{"compound": "TiIrCoAl", "space_group": "P4mm", "method": "GGA-PBE", "remark": "doubtful", "spin polarisation near the Fermi level [%]": 43.76}
{"compound": "CsTiBr3", "space_group": "P63/mmc", "method": "GGA-PBEsol", "remark": "doubtful", "spin polarisation near the Fermi level [%]": 80.09, "largest single-site spin moment (m_max) [μ_B]": 1.052}